When MgHg2ZnSe4 in R3m (+1.6% uniaxial strain along [0001]) is calculated with SevenNet-0 (machine-learned potential) (remark: without LO-TO splitting), the top zone-centre optical mode is 254 cm⁻¹.

We ran DFT (PBEsol) on rhombohedral Ga₂AsTe in R-3m and found that its θD^el is 279.5 K.

When Ba2CaSe3 in P-3m1 is calculated with DFT (PBEsol) (remark: without LO-TO splitting), the top zone-centre optical mode is 213 cm⁻¹.

We ran DFT-LDA on NaSnAs in P3m1 and found that its atomic volume is 25.9 Å³ per atom.

We ran hybrid DFT (HSE06) on orthorhombic Ag₂GeSSe₂ in Cmc2₁ and found that its calculated band-gap energy is 1.12 eV.

We ran PET-MAD-S 1.6 (machine-learned potential) on rhombohedral BeHg₄S₃Te₂ in R3m and found that its formation energy from the elements is -0.24 eV per atom.

When cubic MnTl₁₂ in Im-3 is calculated with DFT (PBEsol) (remark: without LO-TO splitting), the top zone-centre optical mode is 84 cm⁻¹.

When hexagonal BaCaOS in P6₃mc is calculated with SevenNet-l3i5 (machine-learned potential), the atomic volume is 26.5 Å³ per atom.

We ran hybrid DFT (HSE06) on Sr2ScNbO6 in Fm-3m and found that its density is 5.143 g/cc, its average nearest-neighbor distance is 2.156 Å, its unit-cell edge length a is 8.084 Å and its avg. NN distance at the Sr site (12 neighbors) is 2.859 Å.

We ran DFT (r2SCAN) on tetragonal Ba₂YO₃F in P4/nmm and found that its formation energy from the elements is -3.48 eV per atom.

We ran WC on orthorhombic Hf₂AlSi₂ in Immm and found that its D(E) averaged from about 0.2 eV below to about 0.2 eV above EF is 0.411 states/eV per atom.

When rhombohedral NbAu₃ in R-3m is calculated with optB86b-vdW, the D(E) averaged from about 0.4 eV below to about 0.4 eV above EF is 1.685 states/eV per atom.

We ran PET-OMat-S (machine-learned potential) on tetragonal Rh₃Zn₂In in P4/mmm (remark: without LO-TO splitting) and found that its top zone-centre optical mode is 207 cm⁻¹.

We ran DFT (PBEsol) on monoclinic Na₂Ga₂TeSe₃ in C2 and found that its conduction-band effective mass is 0.20 m₀.

We ran DFT (r2SCAN) on SrCaSb4 in P-1 (+1% biaxial strain in the (001) plane) and found that its unit-cell edge length a is 6.526 Å, its unit-cell parameter b is 6.543 Å, its unit-cell edge length c is 9.239 Å, its density is 5.412 g/cc, its average nearest-neighbor distance is 3.059 Å and its shortest center-to-vertex distance in the Ca coordination polyhedron is 3.327 Å.

We ran MS-B86bl on tetragonal Mg₂IrPtCu₄ in I4/mmm and found that its atomic volume is 13.4 Å³ per atom.